GaAsP2Se6 (R3, rhombohedral); GW (G0W0@PBE); computed bandgap 1.08 eV
CSi7 (R3), -0.5% uniaxial strain along [11-20]; MEAM (force field); ΔE vs. the undeformed cell -19.02 meV atom⁻¹; uniaxial tensile stress (negative in compression) -0.019 GPa
Ca2In3As3 (P4mm, tetragonal); r2SCAN; formation energy per atom -0.52 eV/atom
PrRu3C2 (P6/mmm, hexagonal); LDA; spin polarization P close to the Fermi level 83.11 %; maximum atom-resolved spin moment 1.813 μB
In3GaSe4 (P3m1, trigonal); r2SCAN+D4; reciprocal of the direction-averaged inverse hole effective mass 0.208 m0
NiCuAl2 (P2/m, monoclinic), -1% biaxial strain in the (001) plane; PBEsol; maximum first-shell bond length around copper 2.709 Å; strain perpendicular to the (001) plane 0.633 %
CoPtPdZn (Pmm2, orthorhombic); PBE; electronic DOS g(EF) 0.865 states/eV per atom; Fermi velocity averaged over the Fermi surface 2.789 10⁵ m/s; spin polarization P close to the Fermi level -70.44 %; maximum atom-resolved spin moment 1.984 μB
PrNiB4 (I4/mmm, tetragonal); PBE; cell length a 7.708 Å; c lattice constant 8.662 Å; vs experiment: a = 7.683, c = 8.67 Å (298 K)